Relaxed structures from a DFT study of the reaction (CH3)3CNH2* → CH3C(CH2)(CH3)NH2* + H* on Mo(110) precovered with 10.7 O per nm²

They can include metastable forms and reference structures, such as a clean host or a free molecule. Learned potentials proposed many of the starting structures, and made any amorphous part.

A slab (Mo64O12), relaxed in rev-vdW-DF2 with the first 32 atoms held:
76
Lattice="10.9074 0 0 -3.6358 10.2836 0 0 0 25" pbc="T T F"
Mo 0 0 6
Mo 2.727 0 6
Mo 5.454 0 6
Mo 8.181 0 6
Mo -0.909 2.571 6
Mo 1.818 2.571 6
Mo 4.545 2.571 6
Mo 7.272 2.571 6
Mo -1.818 5.142 6
Mo 0.909 5.142 6
Mo 3.636 5.142 6
Mo 6.363 5.142 6
Mo -2.727 7.713 6
Mo 0 7.713 6
Mo 2.727 7.713 6
Mo 5.454 7.713 6
Mo 0.909 1.285 8.226
Mo 3.636 1.285 8.226
Mo 6.363 1.285 8.226
Mo 9.089 1.285 8.226
Mo 0 3.856 8.226
Mo 2.727 3.856 8.226
Mo 5.454 3.856 8.226
Mo 8.181 3.856 8.226
Mo -0.909 6.427 8.226
Mo 1.818 6.427 8.226
Mo 4.545 6.427 8.226
Mo 7.272 6.427 8.226
Mo -1.818 8.998 8.226
Mo 0.909 8.998 8.226
Mo 3.636 8.998 8.226
Mo 6.363 8.998 8.226
Mo 0.936 5.133 10.449
Mo 0.002 7.721 10.447
Mo 2.755 7.679 10.428
Mo 1.818 10.277 10.448
Mo 1.866 2.547 10.473
Mo -0.876 2.55 10.495
Mo 4.543 2.575 10.471
Mo 7.287 2.567 10.481
Mo -1.799 5.137 10.464
Mo 3.662 5.127 10.458
Mo 6.365 5.142 10.476
Mo -2.709 7.707 10.484
Mo 5.467 7.694 10.479
Mo -3.599 10.246 10.487
Mo -0.881 10.272 10.47
Mo 4.557 10.263 10.481
Mo 6.439 1.324 12.64
Mo 0.052 3.735 12.649
Mo -0.855 6.268 12.628
Mo 1.8 6.425 12.573
Mo 1.007 8.932 12.555
Mo 1.02 1.139 12.703
Mo 9.221 1.221 12.734
Mo 8.238 3.793 12.74
Mo 2.742 3.853 12.724
Mo 5.52 3.882 12.719
Mo 7.316 6.329 12.721
Mo 4.535 6.473 12.75
Mo 6.457 8.925 12.719
Mo 3.67 9.06 12.67
Mo 3.824 1.287 12.794
Mo -1.724 8.854 12.803
O 1.371 2.8 13.843
O -0.316 9.892 13.82
O 10.544 0.279 13.909
O 7.716 0.391 13.859
O 4.096 2.895 13.902
O 6.811 2.895 13.896
O 9.595 2.879 13.896
O 8.717 5.441 13.889
O 5.867 5.521 13.922
O 3.034 5.552 13.853
O 7.812 7.979 13.908
O 4.948 8.125 13.886
